Simulation summary

With harmonic transition-state theory on r²SCAN+rVV10//rev-vdW-DF2, we obtain for Hf(HBr)(NH2)Br2* dissociation into Hf(NH2)Br2* and HBr* on the Hf/N-terminated HfN(100) surface (remark: the same calculation in rev-vdW-DF2 missed its lab check on barriers; a structure isn't fully relaxed; a bond is so stretched that an adsorbate may be little more than its pieces; freeing the products takes more than this barrier; the barrier may be far too high, as the path may not begin at the reactant's lowest pose; only an estimate, as no saddle converged; a reactant or product has no intact minimum) a base-10 logarithm of the forward reaction rate constant in s⁻¹ at 200 °C of 4.8, a base-10 logarithm of the forward reaction rate constant in s⁻¹ at 300 °C of 6.1 and a base-10 logarithm of the forward reaction rate constant in s⁻¹ at 400 °C of 7.0.

With DD-PBE0 on HSE06 geometries, we obtain for an Al-for-Hf substitution next to a N-for-O substitution in ordered Hf0.5Zr0.5O2 [Pc, No. 7] (polar orthorhombic phase, Hf and Zr in alternate (001) planes, charge +1, spin 1/2, on the O site with 2 Hf and 1 Zr at a mean 2.11 Å, about C1 symmetry, nucleus: Zr with 6 O at 2.03 to 2.22 Å and 1 N at 2.36 Å, 2.36 Å from the atom with the most spin) (remark: the isotropic part lacks core polarization) an anisotropic component (A∥ − A_iso)/2 of the ⁹¹Zr hyperfine tensor of 0.45 MHz.

Calculations on N on O's site next to Sn on Hf's site in monoclinic HfO2 [P21/c] (charge 0, spin 1/2, on the O site with 3 Hf at a mean 2.08 Å, about C1 symmetry, nucleus: O with 4 Hf at 2.13 to 2.25 Å, 2.98 Å from the atom with the most spin) with DD-PBE0 on HSE06 geometries (remark: this charge is never the stable one) yield a ¹⁷O hyperfine coupling (A_xx + A_yy + A_zz)/3 of -4.55 MHz, an anisotropic part b of the ¹⁷O hyperfine interaction (A∥ = a_iso + 2b) of -2.29 MHz, a ¹⁷O NQCC of -0.69 MHz and an atomic spin population (Voronoi partitioning) of 0.013 electrons.

Calculations on the reaction Ni(EtCp)2* → Ni(cyclo[C(CHCH3)CHCHCHCH])(EtCp)* + H* on Ni/Si-terminated NiSi(111) precovered with 3.9 I per nm² (slab area 1.54 × 10⁻¹⁴ cm² per cell) with harmonic transition-state theory on RPBE//rev-vdW-DF2 (remark: the layer rearranges into a higher form than its reference, and a lower one may exist; may be too fast, as any rise to the separated fragments isn't counted; the reactant is unbound in this method, so this means little) yield a base-10 logarithm of the forward reaction rate constant in s⁻¹ at 200 °C of 5.2, a base-10 logarithm of the forward reaction rate constant in s⁻¹ at 300 °C of 6.6 and a base-10 logarithm of the forward reaction rate constant in s⁻¹ at 400 °C of 7.6.

Calculations on an O atom (bonded to 2 In and 2 Ga; to 1 In and 2 Ga without the defect; 2.73 Å from the defect) at interstitial H (charge -1; as a hydroxyl; nearest metals Ga at 2.5 Å, In at 2.5 Å, In at 2.9 Å, In at 2.9 Å and Ga at 2.9 Å) in amorphous ternary oxide containing indium and gallium in a mole ratio of 2 to 1 with HSE06 on r²SCAN geometries (remark: such values missed their lab check; a learned potential made the glass; metals trap two of the electrons, and in HSE06 such forms are almost never as stable as charge +1; includes a lasting rearrangement of the glass) yield a ¹⁷O NMR quadrupolar coupling parameter C_Q of -2.17 MHz.

Calculations on a Pd-for-Al substitution in wurtzite aluminium nitride [P6_3mc, No. 186] (charge state -3) with HSE06 (partly with r²SCAN force constants) + T-matrix (remark: not checked against measurements; the defect's scattering is probably a little low; a charged defect's resonance can depend on the cell's size; from a small supercell, whose images affect the defect strongly; rough, as an atom is too loosely held to be harmonic) yield a minimum resonant phonon-scattering frequency, sharp or broad, from the phase shifts δ(ω) of 1.3 THz.

Calculations on the etch step *Ta + *F → TaF(g) (the Ta is an adatom, and takes F from the terrace) on Ta(110) with 0.8×10¹⁴ cm⁻² F adsorbed on the terrace (periodic surface cell, 1.23 nm² in area) with r²SCAN+rVV10 (remark: not checked against measurements; a higher saddle may lie on the way; its electronic state is in doubt) yield a highest overall barrier between any state and a later state, with the desorption step counted of 6.46 eV.

With HSE06 on r²SCAN geometries, we obtain for an In atom (bonded to 5 O; to 6 O without the defect; 2.68 Å from the defect) at an O vacancy (charge +2; the missing O was bonded to 4 In; nearest metals In at 2.1 Å, In at 2.3 Å, In at 2.6 Å, In at 2.7 Å and In at 3.3 Å) in amorphous In2O3 (remark: such values missed their lab check, which had only other elements; a learned potential made the glass) a ¹¹⁵In quadrupolar coupling constant C_Q of 225 MHz.

Calculations on Mg on Ga's site at the As core of the Frank partial of vacancy type in GaAs [F-43m] (Burgers vector 1/3⟨111⟩, line along ⟨110⟩, fault plane (111), lowest core structure found, one defect per 16.0 Å of line) with HSE06 on r²SCAN geometries (remark: the same calculation in r2SCAN missed its lab check in Si; includes the potential of a charged line, which depends on the cell) yield a defect–dislocation binding energy for q = -1, positive for attraction of 0.88 eV.

With RPBE, we obtain for Al3Ni2 [P-3m1, No. 164] (D5₁₃, tension along [2-1-10] with the transverse and shear stresses relaxed to zero) a tensile Cauchy stress σ at a strain of 15% of 20.3 GPa.

With r²SCAN+rVV10, we obtain for a gain peak (mostly the umbrella of CH3 bonded to C) in the infrared difference spectrum (after less before, reacting groups only, field normal to the surface, 20 cm-1 line width) of the step O-H* + SiMe3(NEt2) → O-SiMe2(NEt2)* + CH4 on α-cristobalite SiO2(101) with 4.9 single silanols per nm² (1.6 nm² cell) (remark: not checked against measurements; the product may have lower forms) an integrated absorption intensity A gained per cell, as for one IR line of equal height of 21 km/mol.

Calculations on an O atom (bonded to 1 B at 1.36 Å and 1 Si at 1.63 Å with an angle of 141°; bonded to the added B; 1.7 Å into the amorphous SiO2 from the interface) at a Si dangling bond (backed by two O and one Si) with B in place of the Si (charge 0; 1.0 Å into the amorphous SiO2 from the interface) in a stack of SiO2/Si(110) stack with HSE (remark: one small model of the interface) yield an oxygen partial atomic charge (IAO scheme, ground state) of -0.67 e.

Calculations on a Hf-for-La substitution next to a Zr-for-La substitution in hexagonal lanthanum sesquioxide (charge +2, on the O site with 4 La at 2.37 to 2.45 Å, atom: Hf with 6 O at 2.11 to 2.16 Å, part of the defect) with HSE06 ΔSCF on r²SCAN geometries (remark: such values missed their lab check, which had only other elements; the frozen core may make Hf's shifts 10 to 20% too large) yield a Hf 4f core-level shift with respect to Hf_La in the +1 charge state of 0.12 eV.

Calculations on the reaction Ta(CH3)3Cl* → Ta(CH3)2Cl* + CH3* on Al-terminated Al3Ta(110) precovered with 2.9 C2H5 per nm² (slab area 1.4 × 10⁻¹⁴ cm² per cell) with harmonic transition-state theory on RPBE//rev-vdW-DF2 (remark: the saddle has no imaginary mode on a rigid slab) yield a base-10 logarithm of the forward reaction rate constant in s⁻¹ at 200 °C of 4.7, a base-10 logarithm of the forward reaction rate constant in s⁻¹ at 300 °C of 6.3, a base-10 logarithm of the forward reaction rate constant in s⁻¹ at 400 °C of 7.4 and a base-10 logarithm of the per-site reverse rate constant in s⁻¹ at 300 °C and unit coverages of 3.6.

With CCSD(T)//ωB97X-D3(BJ), we obtain for the gas-phase dissociation Mo(NtBu)Me → MoMe + NtBu (remark: not checked against measurements; some of this molecule's thresholds have a large triples correction) an energy required to break the bond at T = 0 K of 4.47 eV.

With r²SCAN-D4/SMD//B3LYP-D4, we obtain for the aqueous cleavage of the Ta-O bond of TaO(OH)2-OTaO(OH)2 (a cluster model of Ta2O5) by F⁻ (6 further explicit waters, etchant at 1 mol/L, a path on which the metal first binds the new group) (remark: this method missed its lab check; includes the metal's uptake of water; the metal may hold too few waters; forms with a further bridge, which can be much lower, were left out) a free energy of the pre-reaction complex with respect to the isolated reactants at 25 °C of -104.4 kJ mol⁻¹, a Gibbs free energy change at 25 °C from the separated reactants to transition state 1 (Ta-F bond-forming step) of -89.0 kJ mol⁻¹, a free energy of intermediate 1 (bond not yet cleaved, new ligand other than water bound to the metal) at 25 °C with respect to the separated reactants of -134.0 kJ mol⁻¹, a Gibbs energy ΔG of transition state 2 (transfer of hydrogen) relative to the infinitely separated reactants at 25 °C of -105.1 kJ mol⁻¹, a Gibbs free energy of the second intermediate (bond intact, new non-water ligand on the metal) relative to the separated reactants at 25 °C of -113.6 kJ mol⁻¹ and a Gibbs free energy of TS3 (Ta-O bond cleavage) relative to the separated reactants at 25 °C of -82.8 kJ mol⁻¹.

With LAK on r²SCAN geometries, we obtain for a Ga atom (bonded to 4 O; 3.12 Å from the defect) at an O vacancy (charge +2; the missing O was bonded to 3 Ga; nearest metals Ga at 2.1 Å, Ga at 2.2 Å, Ga at 3.0 Å, Ga at 3.1 Å and Ga at 3.3 Å) in Ga2O3 in the amorphous phase (remark: such values missed their lab check; a learned potential made the glass) a nuclear quadrupole coupling constant C_Q of ⁷¹Ga of -16.6 MHz.

Calculations on a Zn atom (bonded to 4 O at 1.88 to 2.11 Å) in amorphous In-Ga-Zn oxide (In:Ga:Zn = 3:1:1) (defect-free, quenched sample 8) with r²SCAN (remark: such values missed their lab check; a learned potential made the glass) yield a QCC C_Q for Zn-67 of 29.1 MHz and a quadrupole asymmetry parameter η of 0.80.

Calculations on ZnO:S (P6_3mc, N_S = 5.9×10²⁰ cm⁻³, substitutional on 1.39% of the O sublattice) (neutral dopants arranged periodically, fixed undoped r2SCAN cell, without spin-orbit interaction) with LAK on r²SCAN geometries (remark: not checked against measurements) yield a ΔE_VBM (doped minus undoped, host cores aligned) of 0.024 eV, a spectral weight retained by the valence band edge of 97 %, a S contribution to the valence band maximum of 2.8 %, a CBM shift upon doping, with host-core alignment of 0.053 eV, an unfolded weight at the conduction band edge E_c of 99 % and a S share of the CB edge of 0.7 %.

With ωB97M-V/SMD//B3LYP-D4 with no outer waters, we obtain for the aqueous conversion of [Ce(NCS)(H2O)7]²⁺ (dodecahedral, doublet, ligand bound by 1 N) to [Ce(NCS)(H2O)6]²⁺ (capped trigonal prismatic, doublet, ligand bound by 1 N) (balanced by liquid water; ligand, in any protonation state: thiocyanate) (remark: not checked against measurements) a standard Gibbs energy difference (products − reactants) at 25 °C of 11.3 kJ mol⁻¹.

Calculations on a Rh-for-Ga substitution in zincblende gallium monophosphide [F-43m, No. 216] (net magnetization 1 μB (q = +1), 0 μB (q = 0)) with r²SCAN (remark: the spin is unsure; this method missed its lab check) yield a (0/+) donor level above the valence band of 0.41 eV and a (0/+) donor level below the conduction band of 1.43 eV.

Calculations on In_Hf near the a-HfO2/a-In2O3 interface (site in the amorphous HfO2 film, 0.4 Å off interface 1, CN = 6 (O)) with r²SCAN (remark: one site in one model; a metastable level in HSE06; involves a charge at which the stack's own anions bond to each other; the same calculation in HSE06 missed its lab check) yield a +1/0 CTL referenced to the VBM of amorphous In2O3 of 0.78 eV.

Calculations on an O atom (bonded to 2 In and 2 Zn; 3.14 Å from the defect) at interstitial H (charge -1; as H on metal; nearest metals In at 1.9 Å, In at 2.0 Å, Zn at 2.8 Å, In at 2.9 Å and Zn at 3.1 Å) in amorphous ternary oxide containing indium and zinc in a mole ratio of 1 to 2 with HSE06 on r²SCAN geometries (remark: such values missed their lab check; a learned potential made the glass; usually not the lowest form at this charge) yield a ¹⁷O NMR quadrupolar coupling parameter C_Q of 3.81 MHz.

Calculations on RuCl(CO)* dissociation to Ru(CO)* + Cl* on the RuAl(110) surface exposing both Al and Ru with RPBE//rev-vdW-DF2 (remark: the top lies below the separated reactants or products) yield an activation energy (E_a) relative to the adsorbed reactant state of 0.45 eV.